Li8Sb2S in Immm
functional: r2SCAN
occupation n_5s per Sb atom: 1.6
band center ε_5s − E_VBM of occupied Sb states: -8.59 eV
occupation n_5p per Sb atom: 4.9
band center ε_5p − E_VBM of occupied Sb states: -1.64 eV
occupation n_3p per S atom: 5.4
band center ε_3p − E_VBM of occupied S states: -3.47 eV

Y2ZrIr2In3 in Amm2
functional: r2SCAN
occupation n_4d per Y atom: 2.1
yttrium 4d band centre (filled states only, Fermi level at zero): -2.43 eV
occupation n_4d per Zr atom: 2.9
zirconium 4d band centre (filled states only, Fermi level at zero): -2.61 eV
occupation n_5d per Ir atom: 8.1
iridium 5d band centre (filled states only, Fermi level at zero): -2.53 eV

TaNbCTe2 in P3m1
functional: r2SCAN+rVV10
occupation n_5s per Te atom: 1.8
tellurium 5s band centre (filled states only, Fermi level at zero): -11.55 eV
occupation n_5p per Te atom: 4.1
tellurium 5p band centre (filled states only, Fermi level at zero): -3.35 eV

Li4SnIrO6 in C2
functional: r2SCAN
occupation n_2p per O atom: 5.1
band center ε_2p − E_VBM of occupied O states: -3.94 eV

trigonal In3PtRh2 in P-3m1
functional: r2SCAN
occupation n_5p per In atom: 2.0
indium 5p band centre (filled states only, Fermi level at zero): -4.40 eV

RbKPoSe4 in Cm
functional: r2SCAN+rVV10
occupation n_4p per Rb atom: 6.0
band center ε_4p − E_VBM of occupied Rb states: -10.83 eV
occupation n_3p per K atom: 6.0
band center ε_3p − E_VBM of occupied K states: -13.89 eV
occupation n_6p per Po atom: 3.7
band center ε_6p − E_VBM of occupied Po states: -2.63 eV

YZnGa in Immm
functional: r2SCAN
occupation n_4p per Ga atom: 2.8
gallium 4p band centre (filled states only, Fermi level at zero): -2.41 eV

tetragonal Ga4Ir3NiLa2 in P-4m2
functional: r2SCAN
occupation n_5d per La atom: 2.0
lanthanum 5d band centre (filled states only, Fermi level at zero): -3.00 eV
occupation n_4f per La atom: 0.2
lanthanum 4f band centre (filled states only, Fermi level at zero): -2.01 eV
occupation n_3d per Ni atom: 8.9
nickel 3d band centre (filled states only, Fermi level at zero): -1.91 eV

monoclinic SnAg2Pd6 in C2/m
functional: r2SCAN
occupation n_4d per Pd atom: 9.4
palladium 4d band centre (filled states only, Fermi level at zero): -2.44 eV
occupation n_4d per Ag atom: 9.8
silver 4d band centre (filled states only, Fermi level at zero): -4.32 eV
occupation n_5s per Sn atom: 1.3
tin 5s band centre (filled states only, Fermi level at zero): -8.12 eV

orthorhombic NbLiO3 in Pnma
functional: r2SCAN
occupation n_4d per Nb atom: 2.5
band center ε_4d − E_VBM of occupied Nb states: -3.40 eV
occupation n_2p per O atom: 4.9
band center ε_2p − E_VBM of occupied O states: -1.90 eV

Ba2Ag3ZnSb4 in P-4m2
functional: r2SCAN+rVV10
occupation n_5s per Sb atom: 1.8
antimony 5s band centre (filled states only, Fermi level at zero): -9.53 eV
occupation n_5p per Sb atom: 4.2
antimony 5p band centre (filled states only, Fermi level at zero): -2.92 eV

Ti3NiBi in P21/m
functional: r2SCAN
occupation n_3d per Ti atom: 3.0
titanium 3d band centre (filled states only, Fermi level at zero): -1.66 eV
occupation n_3d per Ni atom: 8.8
nickel 3d band centre (filled states only, Fermi level at zero): -2.68 eV
occupation n_6s per Bi atom: 1.7
bismuth 6s band centre (filled states only, Fermi level at zero): -11.78 eV